Calculations on Fm-3m Au(110) on P63/mmc MnSb(10-10) with r2SCAN+rVV10 yield a work of separation of 1.86 J/m², a shortest distance across of 2.70 Å and a contact potential of 0.401 eV.

With r2SCAN+rVV10, we obtain for the CeO2(111)/Cu2MgSiSe4(010) interface a work of separation of 0.732 J/m², a shortest distance across of 1.94 Å and an interface dipole of -0.357 eV.